Computed values

r2SCAN meta-GGA run on RuOF₂ (Cmmm, no. 65) finished: enthalpy of formation = -1.62 eV atom⁻¹
r2SCAN+rVV10 run on CsCo3In4 (R-3m) finished: enthalpy of formation = -0.03 eV atom⁻¹
r2SCAN meta-GGA run on Zn₃Al₆SiP₄Se₈ (I-4, no. 82) finished: enthalpy of formation = -0.82 eV atom⁻¹
HSEsol run on Ag₁₆Cd₇PdSi₈Se₂₄S₈ (Cm, no. 8) finished: enthalpy of formation = -0.45 eV atom⁻¹
r2SCAN meta-GGA run on Ac₃Cu₄Si₄ (P-4m2, no. 115) finished: enthalpy of formation = -0.55 eV atom⁻¹
r2SCAN meta-GGA run on Ca₂MgGeS₄ (P3m1, no. 156) finished: enthalpy of formation = -1.68 eV atom⁻¹
r2SCAN+rVV10 run on CdZn₂BeTe₄ (I-4, no. 82) finished: enthalpy of formation = -0.49 eV atom⁻¹
HSE06 hybrid DFT run on HgSi₂O₄ (Imma, no. 74) finished: enthalpy of formation = -2.46 eV atom⁻¹
r2SCAN+rVV10 run on Rb₃BAs₂ (C2/c, no. 15) finished: enthalpy of formation = -0.44 eV atom⁻¹
r2SCAN meta-GGA run on Li3Ag4Cd6In7S20 (I-4) finished: enthalpy of formation = -0.79 eV atom⁻¹
r2SCAN meta-GGA run on Hf2TiOs2Pt2 (I4/mmm) finished: enthalpy of formation = -0.85 eV atom⁻¹
r2SCAN meta-GGA run on Lu₃YO₆ (R3, no. 146) finished: enthalpy of formation = -3.82 eV atom⁻¹